Computed values

At the r2SCAN level, an O atom (bonded to 4 Zn; 3.24 Å from the defect) at an O vacancy (charge 0; the missing O was bonded to 4 Zn; nearest metals Zn at 1.6 Å, Zn at 1.7 Å, Zn at 1.8 Å, Zn at 1.8 Å and Ga at 3.5 Å) in amorphous multicomponent oxide with In, Ga and Zn cations in a mole ratio of 1:1:4 (remark: not checked against measurements; a learned potential made the glass; with the core hole its sign may differ) shows an initial-state O 1s binding-energy shift (relative to its element's mean in the defect-free film) of 0.12 eV and an initial-state O 1s binding-energy shift (relative to the same atom without the defect) of 0.07 eV. According to PBEsol, the band of the O-H stretch of hydrogen-bonded OH bonded to two Al (2 modes per cell) at the reacting site after the step O-SiMe3* + TiCl4 → O-TiCl3* + SiMe3Cl (earlier: SiMe3(NMe2) binds at O-H and loses NMe2 as HNMe2) on hydroxyl-terminated α-Al$_2$O$_3$(0001) (15.3 μ-OH/nm²) (A$_{cell}$ = 1.4 nm²) (remark: not checked against measurements; the product may have lower forms; rough, from few k-points) has an infrared intensity (per cell, summed over both in-plane directions) of 880 km/mol. According to RPBE on rescaled r2SCAN geometries, the Ir_Cu-O_i pair in copper in Fm$\bar{3}$m (separated by 2.08 Å, 4 host atoms adjacent to both, 5 Cu around O, 108-site supercell) (remark: not checked against measurements) has a binding energy (positive if they attract) of -0.438 eV. According to PBEsol ΔSCF on HSE06+D3(BJ) geometries, an O atom (bonded to 4 Hf at 2.11 to 2.27 Å; 2.6 Å from the defect's centre; 5.0 Å into the amorphous HfO2 from the interface) at an O vacancy (charge 0; 6.4 Å into the amorphous HfO2 from the interface) in a stack of amorphous HfO2 on monolayer WSe2 (remark: atoms' shifts narrowly missed their lab check; one small model of the interface) has a core-level O 1s binding-energy shift (relative to the same atom without the defect) of -0.05 eV, an initial-state part of the O 1s shift (relative to the same atom without the defect) of 0.07 eV and a final-state (screening) part of the O 1s shift (relative to the same atom without the defect) of -0.12 eV. According to r2SCAN, chromium at the niobium position in niobium mononitride in P$\bar{6}$m2 (remark: not checked against measurements) has a solution energy (against bulk Cr and bulk Nb) of 2.24 eV. At the RPBE//rev-vdW-DF2 level, the surface reaction SiH$_3$CH$_3$* → SiH$_2$CH$_3$* + H* over PtSi(011), Si-terminated, axes b < a < c, with a preadsorbed F density of 5.1 per nm² (lateral cell area: 1.58 nm²) (remark: any barrier to entering the layer is left out) shows an energy of the transition state relative to the gas-phase reactant of 0.82 eV. According to rev-vdW-DF2, the band of the rock of CH2 bonded to three Ru (mixed with the wag of CH2 bonded to three Ru; one mode per cell) at the reacting site after the step Me* → CH2* + H* (earlier: Me is adsorbed alone) on uncovered (0001) face of ruthenium (A$_{cell}$ = 1.0 nm²) (remark: such values missed their lab check in r2SCAN+rVV10; the product may have lower forms) has a harmonic wavenumber of 659 cm-1. According to LAK on r2SCAN geometries, a Ga atom (bonded to 4 O; 2.38 Å from the defect) at interstitial H (charge -1; as a hydroxyl; nearest metals Ga at 2.4 Å, Ga at 2.4 Å, In at 3.0 Å, In at 3.0 Å and Zn at 3.3 Å) in amorphous multicomponent oxide with In, Ga and Zn cations in a mole ratio of 3:1:1 (remark: such values missed their lab check; a learned potential made the glass; metals trap two of the electrons, and in HSE06 such forms are almost never as stable as charge +1; includes a lasting rearrangement of the glass) has a quadrupole coupling C_Q of ⁷¹Ga of -20.8 MHz.